First-principles data

r²SCAN on r²SCAN+rVV10 geometries run on clean anatase-TiO2(101) slab, surface Ti atom (bonded to 5 O, and to F of the adsorbate; 0.6 Å below the adsorbate-free surface's top heavy atom) beside reacted ClF3 (split into ClF2 (on O) and F (on Ti)), adsorption density 0.86 nm⁻² (remark: other products may be lower; less sure, as electrons probably drifted into a level that the hole pulls down) finished: net Bader charge of the core-ionized titanium atom, core-hole charge included = 2.15 e